Simulation summary

compound & case & theory & remark & average high-frequency dielectric constant ε∞ \\
\hline
O-deficient, Sc-doped monoclinic Hf0.25Zr0.75O2 (P21/c), 6.25% of cation sites holding Sc and 1.56% of O sites empty for charge neutrality & fully relaxed Zr23Hf7Sc2O63 supercell, one special quasi-random structure & LDA & not checked against measurements & 5.17 \\
Hf0.5Zr0.5O2 (polar orthorhombic Pca2₁) doped with Ga on 18.8% of the cation sublattice and charge-balanced by vacancies on 4.69% of O sites & fully relaxed Hf13Zr13Ga6O61 supercell, one special quasi-random structure & PBEsol & not checked against measurements & 5.11 \\
oxygen-deficient tetragonal Hf0.5Zr0.5O2 (P42/nmc), 1.56% of O sites vacant with no charge compensation & epitaxially strained to the (111) plane of the polar phase at 0% biaxial strain, in its own lowest-energy orientation, single Hf16Zr16O63 SQS & LDA & not checked against measurements & 5.64 \\
Ce-doped t-ZrO2 (P42/nmc, 6.25% Ce on cation sites) & epitaxially strained to the (111) plane of the polar phase at -3% biaxial strain, in its own lowest-energy orientation, single Zr30Ce2O64 SQS & r2SCAN & not checked against measurements; the tetragonal cell is distorted, and is tetragonal only on average & 4.99 \\